Br6PbRb2Sr (P21/c, no. 14), -3.6% uniaxial deformation along [100] | PBE | hole mass (harmonic mean over directions) 0.512 m_e | energy relative to the unstrained cell 3.939 meV/atom | uniaxial stress, positive in tension -0.854 GPa
NbP (I41md), at 6 GPa | PBEsol | lowest optical phonon at the zone centre (negative if imaginary) 191.3 cm⁻¹
Hg5S3Se2 (R3m, no. 160) | MACE-MPA-0 (machine-learned potential) | lowest optical phonon at the zone centre (negative if imaginary) 16.82 cm⁻¹
HfN4TiZr2 (Cm, no. 8) | SevenNet-l3i5 (machine-learned potential) | volume 11.6 Å³/atom
NbRu2IrO8 (Imm2) | MACE-MPA-0 (machine-learned potential) | formation energy -1.47 eV/atom
CrN5V4 (I4/m, no. 87) | PBEsol | formation energy -1.07 eV/atom
Ag4OS (P-43m) | PBE+U | volume 22.3 Å³/atom
ferrite (Fe) | r²SCAN | elastic Debye temperature 421.5 K [experiment: Debye temperature 457 K (bcc, 0 K, calorimetric)]
HgPb2STe2 (P3m1, no. 156) | RPBE | volume 42.2 Å³/atom
Pt2S5Se3Ta2 (Pm, no. 6) | PBE+D3(BJ) | density 7.762 g/cm³ | mean distance to the nearest neighbour 2.449 Å | lattice constant a 6.021 Å | lattice constant b 3.463 Å | lattice constant c 12.00 Å | β of the conventional cell 100.6 °
cubic CZr | revPBE | density of states within about 0.2 eV of the Fermi level 0.154 states/eV per atom | mean Fermi velocity 5.666 10⁵ m/s | shear modulus (Hill average) 162.9 GPa | Young's modulus (Hill average) 390.8 GPa | elastic constant C11 451.2 GPa | elastic constant C12 99.84 GPa [experiment: shear modulus 162 GPa (298 K), Young's modulus 400 GPa (ceramic, typical value), C11 472 GPa (cubic, single crystal, 298 K), C12 98.7 GPa (cubic, single crystal, 298 K)]
cubic PbTiO3 (Pm-3m), at 7.5 GPa | PBE (remark: doubtful: the step to a band edge, which was taken from another method's bands, may not hold here) | calculated band gap 1.55 eV